compound; space group; system; experimental value; functional; remark; result
ordered Zn0.5Cd0.5Te0.5Se0.5; Pmm2, no. 25; -; -; r2SCAN; -; volume 28.6 Å³/atom
CsLiH4SO5; Cm, no. 8; neutral O vacancy (site 1 of 4), 24-atom host supercell; -; PBE; -; "mean outward NN displacement Δr around the defect -0.610 Å; maximum host-atom displacement 0.686 Å"
cristobalite-type boron phosphate; -; neutral P vacancy, 48-atom host supercell; -; r2SCAN; doubtful: the run may have ended in a false, metastable or unconverged electronic or spin state; "calculated width of the largest electronic gap close to EF 5.989 eV; calculated energy gap between occupied and unoccupied states 0.934 eV"
Li3Al2; R-3m, no. 166; (0001) face, 4.7 Å thick layer; -; LDA; -; N(E) within ~0.2 eV of EF 0.561 states/eV per atom
ordered In0.5Ga0.5Se; P-3m1, no. 164; sheet, 2L; -; LDA; -; energy of cleavage 0.15 J/m^2
ScVSi2; Pmc2_1, no. 26; (0 1 0) face, 15.1 Å thick layer; -; LDA; doubtful: it includes the strain energy of another functional's geometry; surface formation energy 2.24 J/m^2
Mo3ReS8; Cm; -; -; PBE+D3(BJ); -; volume 16.9 Å³/atom
IrPtSi2; Pmc2_1, no. 26; neutral Si vacancy (next to 4 Ir, 2 Pt and 2 Si), relative to the pure elements, supercell of 32 atoms; -; PBEsol; -; defect formation energy 3.33 eV
BiSbSeTe2; Pm, no. 6; sheet, 1 monolayer; -; PBE+D3(BJ); -; "avg. NN distance rNN 2.956 Å; thickness excluding van der Waals radii 7.405 Å; lattice parameter a 4.218 Å; unit-cell edge length b 7.318 Å"
ordered Sc0.6Ga0.4N; I4/mmm, no. 139; (1 1 0) face, 6.6 Å thick layer; -; LDA; -; VBM depth below vacuum 4.32 eV
Y2Sc2InN5; R3m; Sn substituting for In, 1 in 4; -; PBEsol; doubtful; ΔE_sub -0.04 eV
La3Mg; -; (111) film, thickness of about 9 Å, with substitution of the outermost La by Pt; -; PBEsol; -; work function 4.02 eV
HfNbAlC; P-3m1, no. 164; -; -; PBEsol; -; N(E) within ~0.2 eV of EF 0.308 states/eV per atom
ordered Cd0.75Zn0.25Se0.5Te0.5; P3m1, no. 156; -; -; r2SCAN; doubtful: it includes the strain energy of another functional's geometry; ΔEf -0.62 eV atom⁻¹
Ta2Co; I4/mcm; (101) surface, 3.8 Å film; bulk Ta2Co (C16, I4/mcm): band gap 0 eV (a metal, no gap); PBEsol; -; calculated Eg 0.00 eV
BaSrScTaO6; F-43m, no. 216; -; -; PBEsol; -; "average high-frequency dielectric constant 4.890; static refractive index n(0) averaged over directions 2.211; Δn (ne − no) 0.000"
MnFe2NiB2; Fmm2; Cu substituting for Mn, 1 in 6; -; PBEsol; -; ΔE_sub 0.96 eV
titanium dioxide; -; (001) film, thickness of about 9 Å, with substitution of the outermost O by Se; -; LDA; -; work function 5.49 eV
NbMoN2; P-6m2; neutral H interstitial, 36-atom cell, from the pure elements; -; PET-OMat-S (machine-learned potential); -; defect formation energy 1.57 eV
SiWO4; Cmmm, no. 65; (1 0 0) face, 6.4 Å thick layer; -; PBEsol; -; surface formation energy 1.16 J/m^2
rock salt yttrium monoselenide; Fm-3m, no. 225; (0 0 1) face, 14.2 Å thick layer; -; optB86b-vdW; doubtful: it includes the strain energy of another functional's geometry; surface formation energy 0.61 J/m^2
AlBSb2; R3m, no. 160; neutral Al vacancy, 28-atom host supercell; -; PBE; -; N(E) within ~0.4 eV of EF 0.201 states/eV per atom
MoSTe; -; Br on the Te site in a sheet, 1-in-12 replacement; -; PBEsol; -; ΔE_sub 0.42 eV
TiSSe; P6_3mc, no. 186; sheet, 3L; -; vdW-DF2; -; work function 5.62 eV